{"compound": "an isolated pair of neutral H and Sr atoms", "system": "lowest electronic state found, relative to the separate atoms", "method": "scalar-relativistic r2SCAN", "remark": "not checked against measurements", "interatomic potential at 1.2 Å [eV]": 4.669, "interatomic potential at 1.3 Å [eV]": 2.631, "interatomic potential at 1.4 Å [eV]": 1.135, "interatomic potential at 1.5 Å [eV]": 0.043, "interatomic potential at 1.6 Å [eV]": -0.745}
{"compound": "non-crystalline HfF4", "system": "reaction Hf* + 4 F* + HI(g) → Hf vacancy + HfF3I(g) + HF(g) at a top Hf atom (originally bonded to 6 F), 1.39 nm² supercell", "method": "HSE06-D3(BJ)//r2SCAN+rVV10", "remark": "r2SCAN+rVV10 missed its lab check on which materials etch; one site of one small amorphous model", "ΔE_overall per atom removed [eV]": 2.95}
{"compound": "gaseous CH3CH2OSiH2OSiH2OSiH2OH", "method": "ωB97X-D3(BJ)", "dipole moment [D]": 2.28}
{"compound": "InGaZnO4 in a low-density amorphous state at 4.75 g/cm³", "system": "O atom (bonded to 2 Ga and 1 Zn at 1.85 to 2.11 Å), pristine structure from quench run 2", "method": "r2SCAN with semicore states", "remark": "such values missed their lab check; a learned potential made the glass", "¹⁷O C_Q [MHz]": 5.21}
{"compound": "reaction of Si(OSiH3)2F–OSiH3 (model compound for SiO2) with H3PO4 and the H3O⁺ ion that cleaves the Si–O linkage in water", "system": "reactants plus 3 explicit H2O, preformed etchant complex conc. 1 M, associative mechanism", "method": "ωB97M-V/SMD//B3LYP-D4", "remark": "this method missed its lab check", "gas-phase electronic term ΔE‡_gas of the Gibbs energy of activation at 25 °C [kJ/mol]": -6.6, "continuum solvation contribution to the Gibbs energy of activation at 25 °C [kJ/mol]": -2.6, "vibrational zero-point term in the activation Gibbs energy at T = 25 °C [kJ/mol]": 6.9, "thermal correction to ΔH‡ at 25 °C (ZPE not included) [kJ/mol]": -2.7, "entropic barrier −TΔS‡ at 25 °C [kJ/mol]": 65.8}
{"compound": "gaseous CrO2Br⁻", "system": "triplet, anion of: bromodioxochromium", "method": "ωB97X-D3(BJ)", "E_ZPE [eV]": 0.181}
{"compound": "ordered Hf0.5Zr0.5O2", "space_group": "Pc", "system": "Ti on the Hf site (Ti_Hf), polar orthorhombic phase, Hf and Zr in alternate (001) planes, charge +2, spin 1, about C1 symmetry, nucleus: Ti with 7 O at 1.90 to 2.21 Å, part of the defect, 2.21 Å from the atom with the most spin", "method": "DD-PBE0 on HSE06 geometries", "remark": "transition-metal guests' couplings missed their lab check; a lower, rearranged state exists; the orbital term is left out, and may be large", "anisotropic HFCC b(⁴⁷Ti) in A∥ = A_iso + 2b [MHz]": 0.10}
{"compound": "polar orthorhombic (Pca21) Hf0.5Zr0.5O2 with Gd on 6.25% of the cation sites and F on 3.12% of the anion sites", "system": "no applied stress, random alloy modelled by one Hf15Zr15Gd2O62F2 SQS, single-domain, axis convention: 1 the longest axis, 3 parallel to P on the fluorite-referenced branch", "method": "r2SCAN meta-GGA", "remark": "not checked against measurements", "piezoelectric coefficient d33 [pm/V]": -1.9, "piezoelectric coefficient d31 [pm/V]": -3.6, "piezoelectric coefficient d32 [pm/V]": -2.3, "piezoelectric coefficient d15 [pm/V]": -3.6, "piezoelectric coefficient d24 [pm/V]": 7.8, "clamped-film piezoelectric coefficient d33,f along c [pm/V]": -3.63}